With PBE+D4, we obtain for a neutral Se-on-Hg antisite in CdHgSSe (space group Pmm2) (32-atom cell, from the pure elements) (remark: doubtful: it includes the strain energy of another functional's geometry) an E_form of 1.7 eV.

Calculations on B on the Sn site (BSn) in zinc-blende SnC (25% B-doped) with PBE+D3(BJ) (remark: doubtful) yield a cell spin magnetic moment of 0.020 μB and a largest single-site spin moment (m_max) of 0.006 μB.

With PBE, we obtain for In on the Mo site (InMo) (site 1 of 2) in δ-MoN (space group P6₃mc) (1 out of 16) (remark: doubtful: it includes the strain energy of another functional's geometry) a substitution energy of 3.9 eV.

With LDA, we obtain for a neutral W vacancy (VW) in WGeSi (space group I4mm) (27-atom host supercell, chemical potentials taken from the elemental phases) (remark: doubtful: it includes the strain energy of another functional's geometry) an E_form of 2.5 eV.

With PBE, we obtain for ordered In₀.₅Al₀.₅N(112̄0) (space group P3m1) (thickness t = 10.0 Å) a calculated electronic band gap of 1.0 eV. Measurements on In0.5Al0.5N (alloy, wurtzite, P63mc) find an optical gap of 2.56 eV (film, sputtered on sapphire, degenerate n-type 10^20-10^21 cm-3, Burstein-Moss shifted).

Calculations on neutral antisite Zn on the Li sublattice (ZnLi) in ZnLi₂OSe (space group P4/mmm) (40-atom supercell) with PBE yield an average outward displacement of the defect's nearest neighbors of -0.018 Å and a largest displacement of a host atom of 0.119 Å.

With PBEsol, we obtain for Sc2InN3 (space group C2/m) a unit cell dimension a of 10.54 Å, a cell parameter along the b axis of 3.216 Å, a length of lattice vector c of 9.062 Å, a ρ of 5.888 g/cm3, a ⟨dNN⟩ of 2.226 Å and a cell angle beta (conventional cell) of 115.0 deg.

With PBEsol, we obtain for IrCoPd2As2 (space group Pmn21) an electronic DOS in a window of about ±0.4 eV centered on the Fermi energy of 0.433 states/eV per atom.

Calculations on PtSn₃Se₇S (space group Cm) with PBEsol yield an E_form of -0.4 eV per atom.

Calculations on zinc-blende InSb(1 1 0) (space group F4̄3m) (thickness t = 18.4 Å) with SevenNet-l3i5 (machine-learned potential) yield a surface energy per unit area of 0.3 J m-2.

With LDA, we obtain for a sheet of Hf3S5Se (space group Cm) (2 layers) an electron affinity χ of 5.4 eV.

With PBEsol, we obtain for TiTa₂C₃(1 0 0) (space group C2/m) (thickness t = 13.2 Å) a ⟨dNN⟩ of 2.147 Å, a vertical distance between the film's topmost and bottommost nuclei of 11.08 Å and a smallest interatomic separation of 2.065 Å.